First-principles data

orthorhombic TiCoP (#62)
functional: r2SCAN
net spin moment: 0.00 Bohr magnetons per atom

hexagonal NaFe6Ge6 (0001) surface (#191), slab: large
functional: BEEF-vdW, on RPBE's structures
ΔE_ads of H* (DFT, BEEF-vdW): -0.54 eV
ΔE_ads of N* (DFT, BEEF-vdW): 0.01 eV
difference in adsorption energies ΔE_ads(H) − ΔE_ads(N) at the BEEF-vdW level: -0.55 eV

tetragonal Fe3Co4Ge (#129)
functional: r2SCAN
maximum magnetic moment on an individual atom: 3.13 Bohr magnetons
magnetization: 1.99 T
magnitude of the spin polarisation P at the Fermi energy: 30 %
energy of the lowest non-ferromagnetic order relative to the ferromagnetic state: 104 meV per magnetic atom

monoclinic La2Ir2Si (31-1) surface (#15)
functional: LDA
specific surface energy: 1.31 J/m^2

monoclinic LaAl3O6 (#15)
functional: r2SCAN
net spin moment: 0.00 Bohr magnetons per atom

rhombohedral SrIr (#166)
functional: r2SCAN+rVV10
ΔEf: -0.26 eV per atom

monoclinic Ca2Sc2O5 (#12)
functional: r2SCAN
ΔEf: -3.52 eV per atom

Ni16AlSn15O48 (R3)
functional: r2SCAN+U
bulk modulus B0: 184 GPa

tetragonal Ag2FeSnSe4 (#82)
functional: r2SCAN
bulk modulus B0: 52 GPa

TiSi2O6 (C2/c)
functional: r2SCAN
bulk modulus B0: 114 GPa

tetragonal ZnBe3Te4 (#121)
functional: HSE06
ΔEf: -0.52 eV per atom

Gd2W4O15 (P21/c), neutral W vacancy
functional: r2SCAN
ΔM_tot per vacancy: 2 Bohr magnetons

tetragonal SrRhSn4 (#140)
functional: r2SCAN+rVV10
cell volume per atom: 26.3 Å^3/atom

tetragonal SrAl4 (#139)
functional: r2SCAN
calculated band gap Eg: 0.00 eV

tetragonal Pt2SeS (100) surface (#115)
functional: r2SCAN+rVV10
specific surface energy: 1.16 J/m^2

Mg2CdZn2Se5 (Imm2)
functional: an optimally tuned hybrid with spin-orbit coupling
calculated band gap Eg: 3.06 eV

TiTaMo (C2/m), (20-1) surface
functional: r2SCAN+rVV10
work function Φ: 4.70 eV

hexagonal Ba2Zn6Ge3 (21-30) surface (#189)
functional: r2SCAN
remark: perhaps lowered by a distortion
specific surface energy: 0.71 J/m^2

orthorhombic YTiNbO6 (#33)
functional: r2SCAN+U
remark: the crystal is unstable
ΔE for O2 release: 7.47 eV per molecule

orthorhombic Nb12InSn3 (122) surface (#47)
functional: PBEsol
work function Φ: 4.05 eV

monoclinic K2Ag2SnSe4 (#13), temperature: 300
functional: Boltzmann equation in PET-MAD, on a structure that the potential relaxed and DFT didn't
MLIP-predicted mean relative line width of the phonon modes at room temperature from the Peierls-Boltzmann equation: 12.70 %

Ag2SeO4 (Fddd)
functional: r2SCAN+rVV10
calculated smallest direct gap: 0.72 eV

trigonal SrPbLa8Si6O26 (#143)
functional: r2SCAN
ΔEf: -3.45 eV per atom

tetragonal Hf2Be2In (#127)
functional: r2SCAN
net spin moment: 0.00 Bohr magnetons per atom